formula & symmetry & system & theory & remark & result \\
\hline
bare W(110) & - & reaction Hf(OtBu)4 → C16H35HfO4* + H* (by C-H scission; Hf(OtBu)4 = tetrakis(tert-butoxo)hafnium) at a full inhibitor layer of 3-hexyne (bound by hexyne → C6H9* + ½ H2; 3.4 per nm²), 1.48 nm² cell, gas at 10 Pa & transition-state theory on rev-vdW-DF2//r²SCAN+rVV10 & not checked against measurements; with estimated vibrations & Arrhenius E$_a$ of the reaction from the adsorbed state at 250 °C 2.63 eV; log10 of the forward rate constant from the adsorbed state (s⁻¹) at 250 °C -15.6; log10(k$_{rev}$/s⁻¹) at 250 °C 9.4; log10 of the reaction probability per surface collision at 250 °C -30.6 \\
TiSi$_2$ & Fddd & C54, lattice parameters b < a < c, pure shear stress on (001) in the [100] direction & r²SCAN & - & E$_{strain}$ at shear strain γ = 1.4% 0.7 meV atom⁻¹; E$_{strain}$ at shear strain γ = 3.5% 4.3 meV atom⁻¹; E$_{strain}$ at shear strain γ = 7% 17.3 meV atom⁻¹; E$_{strain}$ at shear strain γ = 10.5% 39.4 meV atom⁻¹; E$_{strain}$ at shear strain γ = 14% 70.3 meV atom⁻¹; E$_{strain}$ at shear strain γ = 17.5% 108.8 meV atom⁻¹ \\